Computed values

## hexagonal Ca$_{3}$In$_{5}$Br$_{12}$ (P$\bar{6}$2m, no. 189)
r2SCAN+rVV10 results
bare conduction-electron plasma energy E$_{p}$: 1.27 eV
lowest of the three principal unscreened plasma energies: 0.74 eV
energy of the lowest plasmon mode: 0.91 eV
onset of interband transitions: 0.31 eV
width of the transparent region above the plasmon frequency: 1.85 eV
solar absorptivity of the opaque material: 84 %

## Ca5Al4 (C2/m)
r²SCAN results
bare conduction-electron plasma energy E$_{p}$: 2.59 eV
lowest of the three principal unscreened plasma energies: 2.02 eV
energy of the lowest plasmon mode: 11.14 eV
plasmonic figure of merit −ε′/ε″ at 633 nm: 0.41
solar absorptivity of the opaque material: 41 %
light transmittance τ$_{v}$ of a 10 nm layer: 36 %

## orthorhombic HoZn$_{3}$ (Pnma, no. 62)
r²SCAN results
bare conduction-electron plasma energy E$_{p}$: 3.81 eV
lowest of the three principal unscreened plasma energies: 3.24 eV
energy of the lowest plasmon mode: 13.64 eV
plasmonic figure of merit −ε′/ε″ at 633 nm: 0.10
solar absorptivity of the opaque material: 39 %
light transmittance τ$_{v}$ of a 10 nm layer: 22 %

## tetragonal ordered Zr$_{2}$Ga$_{0.5}$Al$_{0.5}$ (P4/mcc, no. 124)
r²SCAN results
bare conduction-electron plasma energy E$_{p}$: 3.70 eV
lowest of the three principal unscreened plasma energies: 3.31 eV
energy of the lowest plasmon mode: 16.29 eV
solar absorptivity of the opaque material: 43 %
light transmittance τ$_{v}$ of a 10 nm layer: 26 %
width of the energy range where the principal components of Re ε differ in sign: 0.00 eV

## Zr4InC2Sb (P-6m2)
r²SCAN results
bare conduction-electron plasma energy E$_{p}$: 4.13 eV
lowest of the three principal unscreened plasma energies: 2.24 eV
energy of the lowest plasmon mode: 16.15 eV
plasmonic figure of merit −ε′/ε″ at 633 nm: 0.12
solar absorptivity of the opaque material: 44 %
light transmittance τ$_{v}$ of a 10 nm layer: 29 %

## orthorhombic La$_{3}$Pd$_{3}$Ga$_{8}$ (Immm, no. 71)
r²SCAN results
bare conduction-electron plasma energy E$_{p}$: 2.76 eV
lowest of the three principal unscreened plasma energies: 2.52 eV
energy of the lowest plasmon mode: 13.41 eV
solar absorptivity of the opaque material: 41 %
light transmittance τ$_{v}$ of a 10 nm layer: 16 %
width of the energy range where the principal components of Re ε differ in sign: 0.00 eV

## Pd3ZnIn2 (P4/mmm)
r²SCAN results
bare conduction-electron plasma energy E$_{p}$: 7.26 eV
lowest of the three principal unscreened plasma energies: 6.73 eV
energy of the lowest plasmon mode: 11.95 eV
plasmonic figure of merit −ε′/ε″ at 633 nm: 1.9
solar absorptivity of the opaque material: 27 %
light transmittance τ$_{v}$ of a 10 nm layer: 59 %

## trigonal Sc$_{2}$Mg$_{3}$Pd$_{4}$ (P$\bar{3}$m1, no. 164)
r²SCAN results
bare conduction-electron plasma energy E$_{p}$: 5.07 eV
lowest of the three principal unscreened plasma energies: 5.01 eV
energy of the lowest plasmon mode: 11.42 eV
plasmonic figure of merit −ε′/ε″ at 633 nm: 0.56
solar absorptivity of the opaque material: 35 %
light transmittance τ$_{v}$ of a 10 nm layer: 43 %

## Pd5AuIn6 (Cmmm)
r²SCAN results
bare conduction-electron plasma energy E$_{p}$: 7.06 eV
lowest of the three principal unscreened plasma energies: 6.72 eV
energy of the lowest plasmon mode: 11.36 eV
plasmonic figure of merit −ε′/ε″ at 633 nm: 0.51
solar absorptivity of the opaque material: 30 %
light transmittance τ$_{v}$ of a 10 nm layer: 33 %

## tetragonal Y$_{2}$PtGa (P4/mmm, no. 123)
r²SCAN results
bare conduction-electron plasma energy E$_{p}$: 4.35 eV
lowest of the three principal unscreened plasma energies: 3.65 eV
energy of the lowest plasmon mode: 11.90 eV
plasmonic figure of merit −ε′/ε″ at 633 nm: 0.50
solar absorptivity of the opaque material: 39 %
light transmittance τ$_{v}$ of a 10 nm layer: 32 %

## monoclinic SrAg$_{9}$Zn$_{3}$ (C2/m, no. 12)
r²SCAN results
bare conduction-electron plasma energy E$_{p}$: 6.06 eV
lowest of the three principal unscreened plasma energies: 5.84 eV
energy of the lowest plasmon mode: 7.46 eV
plasmonic figure of merit −ε′/ε″ at 633 nm: 1.8
solar absorptivity of the opaque material: 18 %
light transmittance τ$_{v}$ of a 10 nm layer: 35 %

## tetragonal La$_{2}$ZrIr$_{3}$Ge$_{4}$ (P$\bar{4}$m2, no. 115)
r²SCAN results
bare conduction-electron plasma energy E$_{p}$: 3.98 eV
lowest of the three principal unscreened plasma energies: 2.69 eV
energy of the lowest plasmon mode: 15.90 eV
solar absorptivity of the opaque material: 46 %
light transmittance τ$_{v}$ of a 10 nm layer: 31 %
width of the energy range where the principal components of Re ε differ in sign: 0.00 eV

## K2PaTe3O12 (R-3m)
r²SCAN results
bare conduction-electron plasma energy E$_{p}$: 2.01 eV
lowest of the three principal unscreened plasma energies: 0.32 eV
energy of the lowest plasmon mode: 1.27 eV
onset of interband transitions: 3.30 eV
width of the transparent region above the plasmon frequency: 2.03 eV
solar absorptivity of the opaque material: 79 %

## Y3CuGa2Al3 (P-62m)
r²SCAN results
bare conduction-electron plasma energy E$_{p}$: 3.32 eV
lowest of the three principal unscreened plasma energies: 2.81 eV
energy of the lowest plasmon mode: 14.29 eV
solar absorptivity of the opaque material: 44 %
light transmittance τ$_{v}$ of a 10 nm layer: 22 %
width of the energy range where the principal components of Re ε differ in sign: 0.00 eV

## hexagonal ScPt$_{2}$Ge (P6$_{3}$/mmc, no. 194)
r²SCAN results
bare conduction-electron plasma energy E$_{p}$: 4.47 eV
lowest of the three principal unscreened plasma energies: 2.27 eV
energy of the lowest plasmon mode: 14.14 eV
solar absorptivity of the opaque material: 48 %
light transmittance τ$_{v}$ of a 10 nm layer: 39 %
width of the energy range where the principal components of Re ε differ in sign: 0.12 eV

## orthorhombic ordered Hf$_{0.5}$Zr$_{0.5}$Nb (Cmm2, no. 35)
r²SCAN results
bare conduction-electron plasma energy E$_{p}$: 5.14 eV
lowest of the three principal unscreened plasma energies: 4.09 eV
energy of the lowest plasmon mode: 18.71 eV
plasmonic figure of merit −ε′/ε″ at 633 nm: 0.68
solar absorptivity of the opaque material: 31 %
light transmittance τ$_{v}$ of a 10 nm layer: 33 %

## tetragonal AuAs (P4$_{2}$/mmc, no. 131)
r²SCAN results
bare conduction-electron plasma energy E$_{p}$: 3.93 eV
lowest of the three principal unscreened plasma energies: 3.71 eV
energy of the lowest plasmon mode: 0.83 eV
onset of interband transitions: 0.93 eV
width of the transparent region above the plasmon frequency: 0.10 eV
solar absorptivity of the opaque material: 51 %

## monoclinic Zn$_{5}$Ga$_{6}$ (C2/m, no. 12)
r²SCAN results
bare conduction-electron plasma energy E$_{p}$: 6.20 eV
lowest of the three principal unscreened plasma energies: 5.42 eV
energy of the lowest plasmon mode: 13.43 eV
plasmonic figure of merit −ε′/ε″ at 633 nm: 0.62
solar absorptivity of the opaque material: 22 %
light transmittance τ$_{v}$ of a 10 nm layer: 8 %

## cubic Sr$_{4}$CaTa$_{3}$O$_{12}$ (Im$\bar{3}$m, no. 229)
r²SCAN results
bare conduction-electron plasma energy E$_{p}$: 2.27 eV
energy of the lowest plasmon mode: 1.12 eV
width of the transparent region above the plasmon frequency: 3.77 eV
solar absorptivity of the opaque material: 80 %
light transmittance τ$_{v}$ of a 10 nm layer: 95 %
average imaginary part of the interband relative permittivity (800–2500 nm): 0.07

## tetragonal Zr$_{2}$NiIr$_{3}$Si$_{4}$ (P$\bar{4}$m2, no. 115)
r²SCAN results
bare conduction-electron plasma energy E$_{p}$: 3.84 eV
lowest of the three principal unscreened plasma energies: 3.28 eV
energy of the lowest plasmon mode: 21.03 eV
solar absorptivity of the opaque material: 45 %
light transmittance τ$_{v}$ of a 10 nm layer: 27 %
width of the energy range where the principal components of Re ε differ in sign: 0.00 eV

## orthorhombic Sc$_{2}$GaAl$_{2}$ (Amm2, no. 38)
r²SCAN results
bare conduction-electron plasma energy E$_{p}$: 3.64 eV
lowest of the three principal unscreened plasma energies: 2.89 eV
energy of the lowest plasmon mode: 14.79 eV
solar absorptivity of the opaque material: 45 %
light transmittance τ$_{v}$ of a 10 nm layer: 23 %
width of the energy range where the principal components of Re ε differ in sign: 0.00 eV

## tetragonal Y$_{2}$TiPt$_{3}$Si$_{4}$ (P$\bar{4}$m2, no. 115)
r²SCAN results
bare conduction-electron plasma energy E$_{p}$: 3.27 eV
lowest of the three principal unscreened plasma energies: 1.12 eV
energy of the lowest plasmon mode: 17.84 eV
plasmonic figure of merit −ε′/ε″ at 633 nm: 0.03
solar absorptivity of the opaque material: 46 %
light transmittance τ$_{v}$ of a 10 nm layer: 27 %

## Tm2Pd2Pb (P4/mbm)
r²SCAN results
bare conduction-electron plasma energy E$_{p}$: 4.59 eV
lowest of the three principal unscreened plasma energies: 3.83 eV
energy of the lowest plasmon mode: 13.41 eV
plasmonic figure of merit −ε′/ε″ at 633 nm: 0.05
solar absorptivity of the opaque material: 40 %
light transmittance τ$_{v}$ of a 10 nm layer: 25 %

## cobalt iridium telluride (CoIrTe₆) (#148)
r²SCAN results
bare conduction-electron plasma energy E$_{p}$: 3.16 eV
lowest of the three principal unscreened plasma energies: 2.86 eV
energy of the lowest plasmon mode: 18.40 eV
solar absorptivity of the opaque material: 41 %
light transmittance τ$_{v}$ of a 10 nm layer: 16 %
width of the energy range where the principal components of Re ε differ in sign: 0.00 eV